Simulation summary

ScMn2Al5 (space group I4/mmm), (100) surface, 5.9 Å film by r2SCAN meta-GGA => nearest-neighbor distance averaged over all atoms 2.691 angstrom, film thickness measured between the outermost atomic centers 4.204 angstrom, shortest interatomic contact 2.588 angstrom
F$_2$I$_2$O$_6$Sn (space group P2$_1$), 2D slab, 2-layer-thick film by HSE06+D3 => nearest-neighbor distance averaged over all atoms 1.855 angstrom, thickness between the outermost atoms 7.703 angstrom, mean interlayer distance 5.051 angstrom
Ni$_5$Ti (space group Cmmm), (010) surface plane, 15.8 Å slab by r2SCAN meta-GGA => nearest-neighbor distance averaged over all atoms 2.462 angstrom, film thickness measured between the outermost atomic centers 14.03 angstrom, shortest interatomic contact 2.438 angstrom
Ag$_2$Se$_3$Sn (space group Imm2), (010) surface plane, 12.6 Å slab by r2SCAN meta-GGA => nearest-neighbor distance averaged over all atoms 2.546 angstrom, film thickness measured between the outermost atomic centers 10.78 angstrom, shortest interatomic contact 2.490 angstrom
V4AgGaC2 (space group P-6m2), (11-20) surface, 5.8 Å film by r2SCAN meta-GGA => nearest-neighbor distance averaged over all atoms 2.118 angstrom, film thickness measured between the outermost atomic centers 4.542 angstrom, shortest interatomic contact 1.871 angstrom
Al$_3$RhRu$_3$Ti (space group P4mm), (110) surface plane, 8.5 Å slab by r2SCAN meta-GGA => nearest-neighbor distance averaged over all atoms 2.551 angstrom, film thickness measured between the outermost atomic centers 6.498 angstrom, shortest interatomic contact 2.509 angstrom
Hf$_3$Pt$_2$Se$_{10}$ (space group C2/m), 2D slab, 1-layer by HSE06+D3 => nearest-neighbor distance averaged over all atoms 2.575 angstrom, thickness between the outermost atoms 3.393 angstrom, unit-cell parameter a 3.717 angstrom, b 31.30 angstrom
Ag$_5$Au$_6$In (space group Immm), (001) surface plane, 12.2 Å slab by r2SCAN meta-GGA => nearest-neighbor distance averaged over all atoms 2.872 angstrom, film thickness measured between the outermost atomic centers 10.48 angstrom, shortest interatomic contact 2.832 angstrom
HfCrAl4 (space group Pmma), (001) surface, 13.1 Å film by r2SCAN meta-GGA => nearest-neighbor distance averaged over all atoms 2.588 angstrom, film thickness measured between the outermost atomic centers 10.89 angstrom, shortest interatomic contact 2.456 angstrom
Mg$_2$Sc$_2$Zr, (001) thin film, ~11 Å thick, indexed on the ordered crystal's axes, outermost Mg replaced by Li by DFT (PBEsol) => nearest-neighbor distance averaged over all atoms 3.154 angstrom, thickness between the outermost atoms 8.998 angstrom, nearest-neighbour separation between a substitutional atom and the host film 3.288 angstrom
InPd$_3$ (space group P6$_3$/mmc), (10$\bar{1}$0) surface plane, 9.8 Å slab by r2SCAN meta-GGA => nearest-neighbor distance averaged over all atoms 2.772 angstrom, film thickness measured between the outermost atomic centers 8.034 angstrom, shortest interatomic contact 2.747 angstrom
Ag2CdI4 (space group I-42m), (101) surface, 22.7 Å film by HSE06 hybrid DFT => nearest-neighbor distance averaged over all atoms 2.808 angstrom, film thickness measured between the outermost atomic centers 22.18 angstrom, shortest interatomic contact 2.747 angstrom